Simulation summary

r2SCAN+U predicts that Co8O9 (Cm) has a V/N of 12 Å^3/atom.
r²SCAN predicts that CaLa2Au4Sn3 (P3m1, trigonal) has a theoretical density of 9.44 g cm⁻³, an energy relative to competing phases of 53 meV/atom, an E_coh per atom of 4.13 eV atom⁻¹ and an electronic DOS g(E_F) of 0.28 per eV per atom.
r²SCAN gives the HfCo2Si2 (001) surface (I4/mmm, tetragonal) (non-spin-polarized) a surface energy per unit area of 2.2 J m-2.
r²SCAN gives Tm3Ir (Pnma) (remark: 4f moments left out) a magnetic moment of 0.0 μB/atom.
r²SCAN predicts that Pd6GeSi2 (P-62m, hexagonal) has a ΔH_f of -0.6 eV atom⁻¹.
r2SCAN+rVV10 predicts that LiSi2BO6 (C2/c) has a magnetic moment of 0.0 μB/atom.
r2SCAN+D4 gives HgIBr (Pca21, orthorhombic) a crystal lattice energy of 77.6 kJ mol⁻¹.
r²SCAN gives AgBI4 (Cc, monoclinic) a V/N of 39 Å^3/atom.
r2SCAN+rVV10 predicts that Bi2ZnTiO6 (Pm, monoclinic) has a ΔH_f of -2.0 eV atom⁻¹.
HSE06 gives TlCoCl3 (Pnma, orthorhombic) a magnetic moment of 0.6 μB/atom.
PBEsol+U+V (U and V by linear response) gives Fe2ReO6 (P42/mnm) (element: Fe) a maximum local magnetic moment (PBEsol+U+V) of 3.87 μ_B.
r2SCAN+rVV10 predicts that Cs3Cu8Se8 (Cm, monoclinic) (non-spin-polarized) has a V/N of 24 Å^3/atom.
r2SCAN+rVV10 gives CaP (P-62m, hexagonal) a magnetic moment of 0.0 μB/atom.
PBEsol gives Sc2Hf5O13 (P1, triclinic) (compare: mixture) a PBEsol equilibrium volume of 11.17 Å^3/atom and a PBEsol formation energy of -3.556 eV atom⁻¹.
r²SCAN predicts that TiMoC2 (R-3m, rhombohedral) has a V/N of 10 Å^3/atom.
r2SCANh predicts that BaAlSiH (Pmn21) has a V/N of 21 Å^3/atom.